Calculated properties

(1 1 1)-oriented Ru2FeSn surface (Fm-3m, cubic), outermost layer half a layer of Ru, subsurface Fe by DFT (r2SCAN) -> work function Φ 3.96 eV
(0 0 1)-oriented W2MoCoB3 surface (Cmcm, orthorhombic), outermost layer WB, subsurface Co by DFT (r2SCAN) -> work function Φ 4.05 eV
MgWRu2 (Fm-3m), (111) surface, ending in Ru over W by DFT (r2SCAN) -> work function Φ 4.63 eV
ScCo6Ge4 (P-6m2), (10-11) surface, ending in Co over 3 Ge by DFT (r2SCAN) -> work function Φ 4.51 eV
(1 0 0)-oriented Mg4Pt3Au surface (P4/mmm, tetragonal), outermost layer half a layer of Mg, subsurface Pt3Au by DFT (r2SCAN) -> work function Φ 3.50 eV
(0 0 1)-oriented Mg(NO3)3 surface (Cc, monoclinic), outermost layer Mg, subsurface 3 O by DFT (r2SCAN) -> work function Φ 8.48 eV
CeCu2Zn3 (P6/mmm), (10-10) surface, ending in CeZn over Cu by DFT (r2SCAN) -> work function Φ 3.04 eV
Ti6Ir7Al16 (Fm-3m), (110) surface, ending in Ti (out of Ti2Al2) over Ti2Ir3Al8, Ti2Al2 and 2 Al by DFT (r2SCAN) -> work function Φ 4.53 eV